the reaction Al(CH3)ClI* → AlClI* + CH3* on Al/Cu-terminated η2-CuAl(001) (axes b < c < a) | r2SCAN+rVV10//rev-vdW-DF2 (remark: the same calculation in rev-vdW-DF2 missed its lab check; no saddle was found on the path) | peak energy of the proposed reaction pathway with respect to the adsorbed reactant 0.63 eV | highest energy on the proposed pathway, relative to the vapour-phase reactant -1.67 eV
alpha-quartz silica [P3221, no. 154], Sn_Si–As_Si, charge 0, spin 1/2, about C1 symmetry, nucleus: Si with 4 O at 1.60 to 1.63 Å, 3.18 Å from the atom with the most spin | hybrid DFT (HSE06) (remark: this charge is never the stable one) | N↑ − N↓ in the atom's Voronoi cell 0.008 electrons | s-orbital spin population in the atom's PAW sphere 0.001 electrons | spin-up minus spin-down p occupation in the atom's PAW sphere 0.003 electrons | d contribution to the site's PAW-sphere spin magnetisation 0.004 electrons
Si0.5Ge0.5(100)-(2×1):H (one H per dimer atom), etch step (*Ge)(*Si)GeF2 + HF(g) → (*Ge)GeF3 + *SiH (HF breaking the Ge-Si back bond; once the site has reacted with 1 HF), Ge with initial-state bonds to F at 1.75 and 1.77 Å, to Si at 2.39 Å and to Ge at 2.43 Å, 2.39 Å bond cleaving, in a 1.22 nm² cell | rev-vdW-DF2//r2SCAN+rVV10 (remark: r2SCAN+rVV10 missed its lab check on barriers; one random arrangement of the alloy) | intrinsic activation barrier (referenced to the adsorbed reactants) 1.82 eV | transition-state energy minus the sum of the isolated reactant energies 1.44 eV | backward activation energy Ea,b 1.65 eV
sinoite (disilicon dinitride oxide), O_N–B_Si, charge +1, spin 1/2, about C1 symmetry, nucleus: B with 1 O at 1.35 Å and 2 N at 1.44 to 1.55 Å, part of the defect, 1.55 Å from the atom with the most spin | hybrid DFT (HSE06) | CQ(¹¹B) 3.47 MHz | EFG asymmetry parameter η 0.51 | N↑ − N↓ in the atom's Voronoi cell -0.011 electrons | s-orbital spin population in the atom's PAW sphere -0.005 electrons | spin-up minus spin-down p occupation in the atom's PAW sphere -0.014 electrons
TiAlN2 [I41/amd, no. 141], vacancy-assisted cadmium migration, atomically ordered alloy, impurity substituting for nitrogen and paired with a vacant nitrogen site | RPBE on r2SCAN geometries (remark: not checked against measurements) | solute–vacancy binding energy (positive = attractive) 1.22 eV
TaN (tantalum nitride) [P-62m, no. 189], vanadium diffusing interstitially | DFT (r2SCAN) | Bader charge on V at the saddle point 0.91 e | V magnetic moment at the saddle point 0 μ_B | transition-state relaxation volume 16.6 Å³ | shortest V-N interatomic distance at the saddle point 2.07 Å | shortest V-Ta interatomic distance at the saddle point 2.19 Å
initially pristine α-Al2O3(1-102) with HF adsorbed at 4.1 nm⁻², periodic surface cell, 1.22 nm² in area | r2SCAN+rVV10 | initial mean Bader charge of surface Al later bonded to 1 added F 2.58 e | mean atoms-in-molecules (AIM) Bader charge after the modification for surface Al having 1 added F in its coordination shell 2.61 e | mean Al–O back-bond length before modification, for back bonds that stay intact, surface Al bonded to 1 of the added F 1.869 Å | final mean length of surviving Al–O back bonds at surface Al coordinated by 1 added F 1.965 Å
half-monolayer (2×1) phase of O in triply coordinated sites on W(110), surface W atom (bonded to H, O and 10 W; 1.1 Å below the adsorbate-free surface's top heavy atom) beside the adsorbed product of the step N2H4 → NHNH2* + H* (N2H4 dissociates at a bond to H), coverage = 0.88/nm2 | r2SCAN+rVV10 (remark: the product may have lower forms) | W–H bond length 1.85 Å | W–O bond length 2.07 Å | minimum bond distance r_min(W–W) 2.63 Å | upper end of the W–W bond-length range 3.22 Å